| Compound | System | Theory | Remark | Dopant segregation energy E_seg referenced to the film's middle layers (negative when segregation is favoured) [eV per Y] |
|---|---|---|---|---|
| unsupported 6-cation-layer Hf0.5Zr0.5O2 (101) slab cleaved from the tetragonal P42/nmc phase | indexed on a 3.6 × 3.6 × 5.2 Å cell, Hf and Zr in alternate planes, with 2 H2O taken up on each face, doped with 2 Y for Hf and 1 O vacancy per 45 Å² cell, dopants in the outermost cation layer at the face with the higher vacuum level before doping | r²SCAN on r²SCAN+rVV10 geometries | the same calculation in r2SCAN+rVV10 missed its lab check | -0.403 |
| a free-standing (-111) film of 6 cation layers cut from monoclinic (P21/c) ZrO2 | bare, doped with 1 Y for Zr and 1 interstitial H per 44 Å² cell, dopants in the outermost cation layer | r²SCAN+rVV10 | this method missed its lab check | -1.591 |